CH₃-terminated α-cristobalite SiO₂(101) (4.9 Si-CH₃/nm²), C atom (in C4F6; bonded to 2 C and F) of reacted hexafluorobutadiene (turned into C5H3F6 (with CH3 from the slab, on Si)), surface coverage 0.61 nm⁻² | r2SCAN+rVV10 (remark: other products may be lower) | shortest C-C bond distance: 1.33 Å | longest C–C bond length: 1.49 Å | C–F bond length: 1.35 Å | height above the topmost non-hydrogen atom of the adsorbate-free surface: 0.2 Å
clean anatase TiO₂(101) surface, etch step PF3(g) → F (on 1 Ti) + PF2 (on 1 O and 1 Ti) (PF3 breaking its P-F bond), in-plane cell area of 1.16 nm² | r2SCAN+rVV10 (remark: not checked against measurements) | pre-reaction adsorption energy (negative = favorable): -0.51 eV | reaction energy from separated reactants to product: -1.25 eV
clean Mo(110) surface, reaction [C2H5S]* + MoO2Cl2 → Cl* + [C2H5S]MoO2Cl* at a full inhibitor layer of ethanethiol (bound by EtSH → C2H5S* + ½ H2; 5.9 per nm²), supercell area of 1.54 nm² | rev-vdW-DF2//r2SCAN+rVV10 (remark: not checked against measurements; from a constrained structure, not a true saddle; its electronic state is in doubt; the top may be a constrained point on the way into the layer) | ETS − E(separated reactants): 0.42 eV
an antiparallel bilayer of CdI2-type CaCl2 on InSe midway between AbbA BaC and AbbA CbA stacking, sites lettered from the bottom, anions in capitals, strained to a common lattice | DFT (LDA) (remark: not checked against measurements) | energy difference from the AbbA BaC stacking order: 19.96 meV per unit cell | spacing of the atomic planes bounding the van der Waals gap: 3.055 Å | potential step (top vacuum minus bottom vacuum): 100.5 mV
am-InGaZnO₄, In atom (bonded to 5 O at 2.06 to 2.22 Å), non-defective cell, melt-quench realization 2 | LAK on r2SCAN geometries (remark: such values missed their lab check, which had only other elements; a learned potential made the glass) | nuclear quadrupole interaction constant C_Q(¹¹⁵In): -161 MHz
amorphous Al2O3 with 7.2 OH per nm², reaction O-H* + GaMe3 → O-GaMe2* + CH4 (GaMe3 = trimethylgallium) at a full inhibitor layer of aniline (bound by aniline + OH* → C6H6N* + H2O; 4.5 per nm²), less one molecule per cell,, 1.11 nm² cell | HSE06-D3(BJ)//r2SCAN+rVV10 (remark: not checked against measurements; one patch of a glass that a learned potential made; the slab has a lower form) | E(adsorbed products) − E(separated reactants): -1.12 eV | reaction energy from the separated reactants to the separated products: -0.92 eV
monoclinic Hf₀.₅Zr₀.₅O₂ (P21/c) alloyed with Ti at 6.25% of the metal sites, -1% biaxial strain relative to the polar phase's (111) plane, lowest-energy orientation for this phase, one Hf₁₅Zr₁₅Ti₂O₆₄ SQS cell | DFT (PBEsol) (remark: not checked against measurements; the monoclinic phase is strongly distorted) | min(apc, bpc, cpc): 5.039 Å | intermediate axis length of the pseudocubic unit cell: 5.146 Å | longest pseudocubic lattice parameter: 5.360 Å
fragmentation of surface-bound SiHN(C(CH₃)(NCH(CH₃)₂))(CH(CH₃)₂) into the adsorbates N,N'-diisopropylacetamidinate and SiH on the nickel/silicon-terminated (111) face of NiSi, iPr-amd: N,N'-diisopropylacetamidinate | RPBE//rev-vdW-DF2 (remark: not checked against measurements; the surface itself rearranges) | surface reaction energy ΔE, each adsorbate in its own cell: -0.53 eV
MgSiO₃ in non-crystalline form, reaction Si-O + HF → Si-F + H-O of one molecule with one Si-O bond, attack at Si with 4 O nearest neighbors, breaking a typical 1.7 Å bond to O, which has 2 Si and 1 Mg neighbors and bond angles of 110° and 111° with that bond | r2SCAN+rVV10 (remark: a learned potential made the glass; other bonds change too; the search may have missed a lower form) | zero-point contribution to the energy of reaction (referenced to the isolated molecule and pristine glass): 0.11 eV
indium monoarsenide (InAs), point defect O_As, in the q = +1 charge state | r2SCAN + T-matrix (remark: not checked against measurements; the defect's scattering is probably a little low; a weak resonance can come from the cell's size; the host's gap nearly or wholly closes in this functional; rough, as an atom is too loosely held to be harmonic) | resonance frequency for phonon scattering: 0.64 THz
(0001) surface of β-Si₃N₄ with 6.0 NH₂ nm⁻² and 6.0 NH nm⁻², etch step (*N)2SiF2 + F2(g) → (*N)SiF3 + *NF (F2 breaking the Si-N back bond; once the site has reacted with 1 HF; the site also has a dative bond to *NH2), cell area 1.50 nm² | r2SCAN+rVV10 (remark: not checked against measurements) | reaction energy from the separated reactants to the product: -3.33 eV
wet-etch step in which aqueous OH⁻ breaks the Si-Ge bond of the SiGe cluster model SiF₃-GeH₃, 3 added explicit waters, c(etchant) = 1 mol/L, along the associative path | DLPNO-CCSD(T)/CBS//B3LYP-D4 plus ωB97M-V/SMD solvation (remark: this method missed its lab check; the change with temperature is unreliable; ωB97M-V's barriers for Ge and SiGe are far above those from measured etch rates) | lg(k/s⁻¹) per bond from Eyring theory at 80 °C and c(etchant) = 1 mol/L: 4.4
elemental silicon (Si), point defect Pt_Si, +1 charge state with 1 unpaired e⁻ | DFT (PBEsol) (remark: rough, as its electronic state depends on the k-points) | d(Pt–Si) to the closest Si atom: 2.34 Å | k_stretch(Pt–Si) for the nearest Si: 8.6 eV/Å² | Pt–Si distance (2nd to 4th nearest Si atoms): 2.35 Å | Pt–Si stretching force constant for the 2nd to 4th nearest Si atoms: 7.8 eV/Å²
interstitial H at the coincidence interface of tetragonal MoSi2(110) with two sheets of graphene, most stable site, one solute atom per 0.71 nm², matched at 4:13 surface cells, rotated by 13.9°, graphene strained by 2.1% and 1.8% | r2SCAN+rVV10 (remark: an idealized interface, with no sites tried inside the graphene) | distance between the hydrogen solute and its closest silicon neighbor: 1.76 Å | distance between the hydrogen solute and its closest molybdenum neighbor: 1.80 Å | q_Bader of the H solute: -0.54 e | site volume of the H solute from Voronoi tessellation: 12.1 Å³
gallium monoarsenide (GaAs), V_Ga–N_As complex, charge -2, spin 1/2, about C1 symmetry, nucleus: As with 4 Ga at 2.45 to 2.50 Å, 4.16 Å from the atom with the most spin | r2SCAN on HSE06 geometries (remark: the isotropic part lacks core polarization; in a test radical the isotropic part was over 25% off the all-electron value) | ⁷⁵As isotropic hyperfine coupling constant a_iso: 28.5 MHz | b(⁷⁵As) (anisotropic hf term, A∥ = a + 2b): 16.7 MHz
hydroxylated monoclinic HfO₂(1̄11) with 2.3 terminal and 2.3 bridging OH/nm², reaction O-Hf(C5H5)(NMe2)2* + O3 → O-Hf(NMe2)2(C5H5O3)* (oxidant's insertion; following O-H* + HfCp(NMe2)3 → O-Hf(C5H5)(NMe2)2* + HNMe2; the grafted Hf is bonded to two O of the surface), surface supercell of 1.31 nm² | r2SCAN+rVV10 | TS bond distance C-O, shorter of the two bonds formed in the reaction: 1.88 Å | distance between C and O at the transition state, the longer of two bonds the reaction forms: 2.22 Å | lower limit of the transition-state imaginary frequency: 321 cm⁻¹
dissociative attachment process e + CoClBr → Br⁻ + CoCl in the gas phase | CCSD(T)//ωB97X-D3(BJ) (remark: not checked against measurements; spin-contaminated) | 0 K thermochemical threshold energy: 0.58 eV
clean Ru(0001) surface, Si atom (in C4H10NSi; bonded to H and N, and to 3 Ru of the surface) of reacted SiH3(NEt2) (split into C4H10NSi (on Ru) and 3 × H (on Ru)), surface coverage 0.99 nm⁻² | r2SCAN+rVV10 (remark: other products may be lower) | Si–H bond length: 1.50 Å | Si–N bond length: 1.82 Å | shortest adsorbate–surface Si–Ru distance: 2.34 Å | longest Si–Ru bond length to the surface: 2.67 Å | height above the topmost non-hydrogen atom of the adsorbate-free surface: 1.9 Å
the reaction Al(CH3)Cl2* → AlCl2* + CH3* on Al-terminated Al3Ti(110) | harmonic transition-state theory on rev-vdW-DF2 (remark: this method missed its lab check on barriers) | base-10 logarithm of the forward reaction rate constant in s⁻¹ at 200 °C: 8.6 | base-10 logarithm of the forward reaction rate constant in s⁻¹ at 300 °C: 9.2 | base-10 logarithm of the forward reaction rate constant in s⁻¹ at 400 °C: 9.6 | common logarithm of the rate constant of the back reaction in s⁻¹ per site, at 300 °C and unit coverages: 11.7 | log10 of the reaction probability per incident gas molecule at 300 °C: 0.0
amorphous 1:3:2 indium-gallium-zinc oxide, O atom (bonded to 3 In and 1 Ga; 3.23 Å from the defect) at interstitial H (charge +1; as a hydroxyl; nearest metals Zn at 2.4 Å, In at 2.5 Å, In at 2.8 Å, Ga at 2.9 Å and Zn at 2.9 Å) | HSE06 on r2SCAN geometries (remark: such values missed their lab check; a learned potential made the glass) | ¹⁷O NMR quadrupolar coupling parameter C_Q: -2.72 MHz
amorphous Ga-Zn-O with Ga:Zn = 2:1, O atom (bonded to 3 Ga at 1.88 to 1.92 Å), non-defective cell, melt-quench realization 2 | HSE06 on r2SCAN geometries (remark: such values missed their lab check; a learned potential made the glass) | ¹⁷O NMR quadrupolar coupling parameter C_Q: 6.38 MHz
tetragonal (P42/nmc) HfO₂ co-doped with 6.25 at.% Sc and 3.12 at.% W (cation basis), zero external stress, random alloy modelled by one Hf₂₉Sc₂WO₆₄ SQS | DFT (r2SCAN) (remark: not checked against measurements; the tetragonal cell is distorted, and is tetragonal only on average) | min(apc, bpc, cpc): 5.073 Å | intermediate axis length of the pseudocubic unit cell: 5.075 Å | longest pseudocubic lattice parameter: 5.218 Å
an isolated pair of neutral S atoms, lowest electronic state found, relative to the separate atoms | scalar-relativistic CCSD(T) (remark: not checked against measurements) | interaction energy at a separation of 1 Å: 70.12 eV | interaction energy at a separation of 1.1 Å: 42.88 eV | interaction energy at a separation of 1.2 Å: 24.53 eV | interaction energy at a separation of 1.3 Å: 12.65 eV | interaction energy at a separation of 1.4 Å: 5.186 eV | interaction energy at a separation of 1.5 Å: 0.635 eV
B-doped monoclinic Hf₀.₅Zr₀.₅O₂ (P21/c) with B on 6.25% of cation sites and charge-compensating vacancies on 1.56% of O sites, zero external stress, random alloy modelled by one Hf₁₅Zr₁₅B₂O₆₃ SQS | DFT (r2SCAN) (remark: not checked against measurements) | mean optical dielectric constant: 4.54
amorphous In-Ga-Zn oxide (In:Ga:Zn = 4:2:3), O atom (bonded to 2 In and 2 Zn; 3.68 Å from the defect) at interstitial H (charge -1; as H on metal; nearest metals Ga at 1.8 Å, In at 1.8 Å, Zn at 2.5 Å, In at 2.8 Å and Ga at 2.8 Å) | DFT (r2SCAN) (remark: such values missed their lab check; a learned potential made the glass; usually not the lowest form at this charge) | ¹⁷O NMR quadrupolar coupling parameter C_Q: 2.27 MHz | asymmetry parameter of the nuclear quadrupole interaction: 0.04
wurtzite GaN with Y on 8.33% of the cation sites, (0001) film at +1% biaxial strain, one quasi-random Ga44Y4N48 cell, single domain | DFT (r2SCAN) (remark: not checked against measurements) | piezoelectric coefficient e33: 1.21 C m⁻² | piezoelectric coefficient e31: -0.39 C m⁻² | piezoelectric coefficient e15: -0.23 C m⁻² | effective thin-film piezoelectric coefficient e31,f: -0.78 C m⁻²
the reaction CH3CCH* → CH3C* + CH* on Si-terminated C54-TiSi2(111) | harmonic transition-state theory on optB88-vdW//rev-vdW-DF2 (remark: the same calculation in rev-vdW-DF2 missed its lab check on barriers) | base-10 logarithm of the forward reaction rate constant in s⁻¹ at 200 °C: -0.5 | base-10 logarithm of the forward reaction rate constant in s⁻¹ at 300 °C: 1.9 | base-10 logarithm of the forward reaction rate constant in s⁻¹ at 400 °C: 3.5 | common logarithm of the rate constant of the back reaction in s⁻¹ per site, at 300 °C and unit coverages: 5.9 | log10 of the reaction probability per incident gas molecule at 300 °C: 0.0
the CsCl-type IrAl(110) / about 10 Å of melt-quenched TiN / CsCl-type IrAl(110) junction, the lowest in energy of 3 small samples, listed from the bottom up, close-packed rows parallel | DFT (r2SCAN) (remark: a learned potential made the glass) | mean Bader charge of the interlayer's Ti atoms: 1.75 e | mean Bader charge of the interlayer's N atoms: -1.69 e
Σ3 (552)/(112)[11̄0] ATGB in fcc Cu | DFT (PBEsol) (remark: the same calculation in r2SCAN missed its lab check) | grain boundary energy per unit area: 0.326 J/m^2
amorphous 10:1:1 indium-gallium-zinc oxide, In atom (bonded to 5 O at 2.03 to 2.19 Å), non-defective cell, melt-quench realization 3 | DFT (r2SCAN) (remark: such values missed their lab check, which had only other elements; a learned potential made the glass) | nuclear quadrupole interaction constant C_Q(¹¹⁵In): 269 MHz | asymmetry parameter of the nuclear quadrupole interaction: 0.49
LiAg₂Al (Fm3̄m, cubic) | DFT (r2SCAN) (remark: not checked against measurements) | λ: 0.299 | transport e-ph coupling strength λtr: 0.311 | logarithmic mean phonon energy, ω_log: 15.5 meV
aqueous-phase ligand substitution [LaF(H₂O)₈]²⁺ + F⁻ → [LaF₂(H₂O)₆]⁺ + 2 H₂O | ωB97M-V/SMD//B3LYP-D4 with no outer waters (remark: this method missed its lab check; the method's mean absolute error on like measurements is 8.1 log units) | log₁₀ K_bind (25 °C): 13.9 | standard Gibbs free energy of reaction at 25 °C: -79.1 kJ/mol